Simulation summary

compound	symmetry	system	functional	remark	result
θ-Al2Cu	I4/mcm	(101) surface, 5.7 Å film	DFT (PBEsol)	doubtful: it includes the strain energy of another functional's geometry	specific surface energy 1.47 J/m2
Mo1 S5 Se1 W2	Cm, No. 8	-	r²SCAN+D3(BJ)	-	average interlayer distance d 6.251 Å
Br6 Ge1 Mg1	R3, No. 146	freestanding sheet, 1L nanosheet	HSE06 hybrid DFT	-	theoretical lowest direct bandgap 2.668 eV
Hf1 S8 Sn3	P-3m1, No. 164	freestanding sheet, 1L nanosheet	r²SCAN+D3(BJ)	-	average nearest-neighbor distance ⟨dNN⟩ 2.565 Å; thickness between the outermost atoms 2.928 Å; a-axis lattice constant 7.320 Å
Mo1 Te4 W1	Pmma, No. 51	freestanding sheet, 1L nanosheet	vdW-DF	-	effective mass of electrons 0.45 m_0
Ag1 Sc1 Sn1	P31m, No. 157	neutral V_Sc, relative to the pure elements, supercell of 27 atoms	SevenNet-0 (machine-learned potential)	-	ΔEf 1.98 eV
Mg2 O3 Zn1	P-1, No. 2	neutral V_Mg (site 1 of 2), relative to the pure elements, supercell of 24 atoms	SevenNet-l3i5 (machine-learned potential)	-	ΔEf 7.28 eV
ZnHgSeTe	R3m	(11-20) surface, 8.8 Å film	HSE06 hybrid DFT	-	ionization potential 5.78 eV